Simulation summary

silver titanium sulfide (AgTiS2) (space group C2/m) was studied in PBEsol, where its ρ equals 4.991 g cm⁻³, its average nearest-neighbor distance equals 2.381 Å, its lattice parameter a equals 15.43 Å, its unit-cell edge length b equals 3.322 Å, its unit-cell edge length c equals 5.753 Å and its cell angle beta (conventional cell) equals 97.22 degrees.
Within PBE, the Mn-Fe-Co compound MnFe5Co (space group Cm) ((100) biaxial strain, ε = +1.5%) is found to have a total magnetic moment per atom of 2.2 μB per atom.
Within PBEsol, Hf5CN4 (space group I4/m) is found to have a V/N of 12 Å^3/atom.
Within r2SCAN+D3(BJ), GeHfO4 (space group P63mc) (remark: doubtful) is found to have a hole eff. mass (directional harmonic avg.) of 2.957 m0.
Within PBEsol, CdZn3Se2Te2 (space group Pm) ((001) biaxial strain, ε = +1.2%) is found to have an effective mass of electrons of 0.07 m0.
Within PBE+D3(BJ), trigonal tellurium (under biaxial strain of +1.5% in the (11-20) plane, other dimensions fixed) is found to have a lowest optical-branch frequency at the BZ center (negative for an imaginary mode) of 77.68 1/cm.
Mn2PI (space group R-3m) was studied in PET-OMat-S (machine-learned potential) (remark: not the ground state), where its V/N equals 19 Å^3/atom.
Within PBE, 4H-carborundum ((0001) biaxial strain, ε = +0.5%) is found to have an out-of-plane strain ε_⊥ for the (0001) orientation of -0.093 %.
Within MACE-MPA-0 (machine-learned potential), ordered PdSi0.25Ge0.75 (space group I4mm) (uniaxial strain ∥ [100]: -2.4%) is found to have a V/N of 15 Å^3/atom.
cobalt nickel silicide (CoNiSi4) (space group P4/mmm) was studied in PBE, where its mean density of states in a window of roughly ±0.2 eV centred on E_F equals 0.182 states/eV per atom.
Within HSE06, La2AsF2Cl (space group P4mm) is found to have a calculated VBM–CBM gap of 0.9 eV.
ordered Al0.75In0.25 (space group I4/mmm) (under biaxial strain of +2% in the (001) plane, other dimensions fixed) was studied in LDA, where its mean density of states in a window of roughly ±0.2 eV centred on E_F equals 0.444 states/eV per atom, its average band velocity magnitude at E_F equals 13.79 10⁵ m/s, its strain-induced change in total energy equals 5.993 meV per atom and its average in-plane normal stress (+ tensile, − compressive) equals 2.463 GPa.
Within PBE, yttrium manganese oxide (YMn2O4) (space group R-3m) is found to have a total magnetic moment per atom of 1.3 μB per atom.
Within PBEsol, a sheet of GaS (on the lattice of GaSe) is found to have a calculated VBM–CBM gap of 1.5 eV.
Within PBEsol, ordered CdS0.75Se0.25 (space group R-3m) (at p = 1.5 GPa) is found to have a V/N of 20 Å^3/atom.
Within PBEsol, platinum zinc antimonide (Pt3Zn3Sb2) (space group Pmm2) is found to have a V/N of 17 Å^3/atom.
the Ag-Cu-Sn compound Ag2CuSn (space group Pmn21) ((001) biaxial strain, ε = -3.6%) was studied in PET-MAD-S 1.6 (machine-learned potential), where its V/N equals 17 Å^3/atom.
copper tin oxide (CuSn3O4) (space group P4mm) ((001) biaxial strain, ε = +2%) was studied in rev-vdW-DF2, where its mean density of states in a window of roughly ±0.2 eV centred on E_F equals 0.243 states/eV per atom, its strain-induced change in total energy equals 7.437 meV per atom and its average in-plane normal stress (+ tensile, − compressive) equals 3.524 GPa.
scheelite-type PbWO4 (space group I41/a) (at 6 GPa) was studied in PBE, where its calculated VBM–CBM gap equals 3.1 eV. Experiment gives PbWO4 (scheelite, I41/a) at ambient pressure a band gap of 3.9 eV.
molybdenum rhenium sulfide (MoReS4) (space group P-6m2) was studied in SCAN (remark: doubtful: it includes the strain energy of another functional's geometry), where its formation enthalpy equals -0.6 eV atom⁻¹.
L12 LaSn3 (space group Pm-3m) was studied in r2SCAN (remark: doubtful), where its mean density of states in a window of roughly ±0.2 eV centred on E_F equals 0.556 states/eV per atom.
Cs2NaSbCl6 double perovskite (space group Fm-3m) was studied in LAK, where its V/N equals 31 Å^3/atom.
A nanosheet of MoO3 (molybdic oxide) was studied in PBEsol, where its valence band maximum below the vacuum level equals 8.5 eV.
platinum nickel silicide (Pt3NiSi4) (space group Pm) (under biaxial strain of +3% in the (001) plane, other dimensions fixed) was studied in RPBE, where its mean density of states in a window of roughly ±0.2 eV centred on E_F equals 0.288 states/eV per atom.